Simulation summary

PdAsS (space group P2<sub>1</sub>3), P on the S site, 1 out of 8 | DFT (r2SCAN) | DOS near E<sub>F</sub> (about ±0.4 eV) 0.412 states/eV per atom
Sr2Ag4BiSb3 (space group C222), Ga substituting for Sb (4-fold site), 1 in 9 | hybrid DFT (HSE06) | DOS near E<sub>F</sub> (about ±0.4 eV) 0.238 states/eV per atom